## CoPtNi6 (space group P4/mmm)
PBEsol results
magnetization M: 0.72 μB per atom